Computed values

* bare NiSi(010), in the setting Pnma, whose b is the shortest axis versus amorphous SiO2 with 4.1 OH per nm², initial uptake of tricarbonyl(trimethylenemethane)ruthenium after the inhibitor aniline (100 Pa; a layer with a one-molecule gap in each cell wherever it stays), precursor at 10 Pa: transition-state theory on r2SCAN+rVV10 (no better than guessing on published processes) (remark: this method missed its lab check on sticking probabilities; first steps on ideal surfaces, not a film's selectivity; one patch of a glass that a learned potential made; the reference surface relaxed to a lower form; the slab has a lower form; this approach missed its lab check on selectivity; uptake on NiSi(010) is rough) lg of the uptake rate on NiSi(010) relative to that on SiO₂, at 150 °C 0.9